r²SCAN+rVV10 run on hexagonal AgCoO2(0001) covered by trigonal PtSe2(0001) finished: shortest interatomic distance across the interface = 2.41 Å, interfacial dipole = 0.319 eV
derived from HSE06 and from an estimate of the branch point (r²SCAN) run on Ruddlesden–Popper Sn2Ba3O7 finished: shifted CNL position E_CNL − EC = -0.373 eV
r²SCAN+rVV10 run on orthorhombic OsP2(010) covered by body-centered tetragonal In(101) finished: shortest interatomic distance across the interface = 2.68 Å, interfacial dipole = -1.08 eV
r²SCAN+rVV10 run on Im-3m Na(110) on P63/m PrBr3(10-10) finished: shortest interatomic distance across the interface = 2.85 Å, interfacial dipole = -0.734 eV
dielectric-dependent PBE0 run on a-Nb0.7Ti0.3O2.35/GaN (remark: a learned potential made the glass) finished: calculated insulator band gap = 5.31 eV
r²SCAN+rVV10 with HSE06 band edges run on fcc Ni(111)/cubic ZrO2(111) (remark: this method failed a lab check: a barrier's change between two metals on one substrate) finished: electron Schottky barrier = 1.48 eV, hole Schottky barrier = 3.51 eV; vs observed: Ni on ZrO2: Schottky barrier for electrons = 3.2 eV (ALD film on (100) Si, internal photoemission); Ni on ZrO2 (cubic): Schottky barrier for holes = 3.76 eV (single crystal, (001) face, yttria-stabilised, about 0.5 monolayer Al at interface, XPS)
r²SCAN+rVV10 run on tetragonal Ba3In2O6(001) covered by hexagonal WC(10-10) (remark: this method failed a lab check: work of separation) finished: work of separation (WoS) = 0.713 J/m^2
DFT-r2SCAN run on C solute in Ag at 450 K finished: intergranular segregation free energy = -0.260 eV, segregation energy at the most favorable site = -0.491 eV, excess volume per solute atom = 10.6 Å^3
r²SCAN+rVV10 with HSE06 band edges run on Pnma Pt3Ge2(001) on Pnnm FeP2(010) (remark: this method failed a lab check: a barrier's change between two metals on one substrate) finished: electron Schottky barrier = 0.334 eV, hole Schottky barrier = 1.28 eV
r²SCAN+rVV10 with HSE06 band edges run on tetragonal ZnGeAs2(100) on a cubic SrN2O6(100) substrate, fit 2 finished: VBO (ZnGeAs2 relative to SrN2O6) = 4.79 eV, CBO (ZnGeAs2 relative to SrN2O6) = 0.0255 eV
DFT-r2SCAN run on Ba4Te2I3 in P-3m1, trigonal finished: net magnetic moment μ = 0.00 Bohr magnetons per atom
r²SCAN+rVV10 run on cubic BaSnO3(110) covered by rhombohedral KLaS2(10-14) finished: work of separation (WoS) = 0.825 J/m^2, shortest interatomic distance across the interface = 2.40 Å, interfacial dipole = -0.375 eV
r²SCAN+rVV10 run on CuAu(101) on LaAlO3(10−10) (rhombohedral perovskite structure) finished: interface spacing = 2.12 Å
r²SCAN+rVV10 with HSE06 band edges run on bcc V(110)/cubic Rb2SnCl6(111), fit 3 (remark: this method failed a lab check: a barrier's change between two metals on one substrate) finished: electron Schottky barrier = -0.368 eV, hole Schottky barrier = 4.14 eV
r²SCAN+rVV10 run on bcc W(111) covered by cubic YB6(111) finished: work of separation (WoS) = 3.44 J/m^2, shortest interatomic distance across the interface = 2.07 Å, contact potential across the interface = -0.242 eV
r²SCAN+rVV10 run on orthorhombic PbZrO3(001) covered by cubic RuAl(100) finished: shortest interatomic distance across the interface = 2.04 Å, interfacial dipole = 0.822 eV
HSE06 + SOC run on InSb/ZnCdTe (Zn fraction 0.0625), pseudomorphic on InSb(110) (remark: this method failed a lab check: barrier for electrons) finished: CBO (Zn0.0625Cd0.9375Te relative to InSb) = 0.479 eV
r²SCAN+rVV10 run on hexagonal GaN(11-20) covered by hexagonal Mg(0001), fit 4 (remark: this method failed a lab check: work of separation) finished: work of separation (WoS) = 1.58 J/m^2
r²SCAN+rVV10 with HSE06 band edges run on monoclinic As2Te3(100) on an orthorhombic BaNb2O6(010) substrate finished: VBO (As2Te3 relative to BaNb2O6) = 3.00 eV, CBO (As2Te3 relative to BaNb2O6) = -0.676 eV
r²SCAN+rVV10 run on Fm-3m Co(111) on P63/mmc Cr2AlC(0001) finished: shortest interatomic distance across the interface = 2.36 Å, contact potential across the interface = 0.539 eV
r²SCAN+rVV10 run on cubic BaSnO3(100) covered by cubic SrCl2(111) finished: work of separation (WoS) = 0.492 J/m^2, shortest interatomic distance across the interface = 2.56 Å, interfacial dipole = 0.323 eV
r²SCAN+rVV10 with HSE06 band edges run on orthorhombic CaTiO3(010) on an α-CdP2(110) substrate, fit 3 finished: VBO (CaTiO3 relative to CdP2) = -2.53 eV, CBO (CaTiO3 relative to CdP2) = -0.720 eV
DFT-r2SCAN run on ZrSi2O6 in C2/c finished: W_adh with Ru(0001) (DFT, r²SCAN) = 0.05 J/m^2, r2SCAN interface energy with Ru(0001) = 3.80 J/m^2, ratio of work of adhesion to work of cohesion for the interface with Ru(0001) (DFT-r2SCAN) = 0.01
r²SCAN+rVV10 with HSE06 band edges run on orthorhombic Ni3B(001)/wurtz-stannite Cu2CdSiS4(110) (remark: this method failed a lab check: a barrier's change between two metals on one substrate) finished: electron Schottky barrier = 1.14 eV, hole Schottky barrier = 1.22 eV
r²SCAN+rVV10 with HSE06 band edges run on I-42d AgAlS2(101) on P-421m BaTe3(001) finished: VBO (AgAlS2 relative to BaTe3) = -0.250 eV, CBO (AgAlS2 relative to BaTe3) = 1.56 eV
r²SCAN+rVV10 run on I4/mmm Pt2Si(101) on P-6m2 WC(10-10), fit 3 finished: work of separation (WoS) = 3.20 J/m^2, shortest interatomic distance across the interface = 2.07 Å, contact potential across the interface = -0.517 eV
r²SCAN+rVV10 run on chalcopyrite MgSiAs2 in I-42d finished: crystal density = 3.62 g/cm3, energy above the convex hull of competing phases = -21 meV/atom, atomization energy per atom = 3.60 eV/atom
DFT-r2SCAN run on BaCu2Ge in Pmmn finished: K0 = 58 GPa
r²SCAN with HSE06 band edges run on a-HfSiO4 with an IrZr overlayer (remark: a learned potential made the glass; doubtful) finished: hole Schottky barrier = 4.82 eV
r²SCAN+rVV10 with HSE06 band edges run on perovskite GdGaO3(100) on a cubic La2Hf2O7(110) substrate (remark: 4f levels left out) finished: VBO (GdGaO3 relative to La2Hf2O7) = -0.815 eV, CBO (GdGaO3 relative to La2Hf2O7) = -0.896 eV
r²SCAN+rVV10 run on hexagonal AlN(11-20) covered by rhombohedral PdCoO2(0001) finished: shortest interatomic distance across the interface = 2.08 Å, interfacial dipole = -0.247 eV
r²SCAN+rVV10 run on X1-La2SiO5(010) covered by orthorhombic Au2O3(100) finished: work of separation (WoS) = 1.65 J/m^2, shortest interatomic distance across the interface = 1.95 Å, interfacial dipole = 1.02 eV